DFT results

* Ti3NbO8 (space group P2/m), +3% biaxial strain in the (100) plane: rVV10 volume per atom 11.3 Å³ per atom
* indium antimonide (InSb): r²SCAN lattice parameter along the a axis 6.556 Å, ρ 5.578 g cm⁻³, average nearest-neighbour interatomic distance 2.839 Å, shortest In–X distance (X in the first shell) 2.839 Å, longest In–neighbour distance in the first coordination sphere 2.839 Å [experiment: a = 6.479 Å (zincblende), density = 5.74 g/cm³ (zinc blende, solid at melting point)]